{"formula": "amorphous gallium zinc oxide with an atomic Ga:Zn ratio of 1:1", "case": "Ga atom (with a share of the trapped electrons; neighbours O at 1.86, 1.93 and 2.02 Å; nearest metal Zn at 2.50 Å; 3.48 Å from the defect) at interstitial H (charge -1; as a hydroxyl; nearest metals Zn at 2.4 Å, Zn at 2.4 Å, Zn at 2.6 Å, Zn at 2.7 Å and Zn at 3.2 Å)", "xc": "r²SCAN ΔSCF", "remark": "not checked against measurements; a learned potential made the glass; metals trap two of the electrons; includes a lasting rearrangement of the glass; without the cell's charged background, about 0.2 eV higher per unit of positive charge", "gallium 2p core-level binding energy minus its mean value in the film without defects [eV]": -0.87}